Computed values

1. Ba2Mg4Sn3Bi (P-4m2, tetragonal): r2SCAN (remark: metallic, and in good metals electrons carry most of the heat) ratio of bulk modulus to shear modulus 1.67, longitudinal sound velocity 3.72 km s⁻¹, shear-wave speed cs 2.15 km s⁻¹, average elastic wave velocity vm 2.38 km s⁻¹, characteristic Debye temperature Θ 229 K, minimum lattice thermal conductivity κ_min 0.46 W/(m K)
2. Ti5CO2N2 (R-3m, rhombohedral): r2SCAN stiffness coefficient c11 450 GPa, stiffness coefficient c12 139 GPa, stiffness coefficient c13 170 GPa, stiffness coefficient c33 414 GPa, stiffness coefficient c44 156 GPa, stiffness coefficient c14 28.0 GPa